At the DFT-r2SCAN level, Cl substituting for Si at the (211) twin boundary in C11b MoSi2 (substituting for Si 3.4 Å from the boundary plane, one solute atom per 0.85 nm²) (remark: not checked against measurements) shows an energy of the segregated solute minus that of the solute on a substitutional site in bulk MoSi₂ of 0.10 eV.
At the DFT-PBEsol level, S substituting for Si at the coincidence interface of tetragonal MoSi₂(110) with Ti-terminated TiN(111) (area per solute 0.71 nm², supercell with 4:9 surface cells, rotation angle 0.1°, in-plane strains in TiN of 0.9% and 0.6%) (remark: not checked against measurements; an idealized interface, with no sites tried inside the TiN) shows a segregation energy at the most stable site, relative to a substitutional site in bulk MoSi₂ (negative = favorable segregation) of -1.19 eV.